crystal & case & theory & remark & result \\
\hline
hexagonal La$_2$O$_3$ & complex of La-site Zr and O-site N, most stable geometry for each charge state & r2SCAN meta-GGA & not checked against measurements & lowest principal value of the elastic dipole (positive if it expands the crystal) (charge 0) -4.8 eV; middle principal value of the elastic dipole (positive if it expands the crystal) (charge 0) -4.8 eV; highest principal value of the elastic dipole (positive if it expands the crystal) (charge 0) -1.5 eV \\
antipolar orthorhombic (Pbca) HfO2 with Ba on 3.12% of the cation sites and W on 3.12% of the cation sites & stress-free, one quasi-random Hf30BaWO64 cell & r2SCAN meta-GGA & not checked against measurements & calculated band gap (counting any defect levels) 2.4 eV \\
normal-density SiO$_2$ continuous random network generated by bond switching & reaction Si-O + H2 → Si-H + H-O of one molecule with one Si-O bond, a single typical 1.61 Å bond between the attacked Si (bound to 4 O) and the leaving O (bound to 2 Si, bond angle 146°) & r2SCAN+rVV10 & the glass is a bond-switching model & zero-point correction to the energy of the molecule beside the bond before it reacts (relative to the free gas and the empty glass) 0.11 eV; zero-point correction to the transition-state energy (relative to the free gas and the empty glass) 0.13 eV; zero-point correction to the reaction energy (from the free gas and the empty glass) 0.25 eV \\
bare InP(110) & recoil ejection of In from the surface, kick along the outward normal to the In atom, which has 3 In-P bonds to the surface and lies 0.64 Å below the highest atom, 1.47 nm² cell at 0 K & r2SCAN molecular dynamics & not checked against measurements & threshold recoil energy 6.61 eV; ratio of the threshold recoil energy to the frozen-atom removal energy 1.11 \\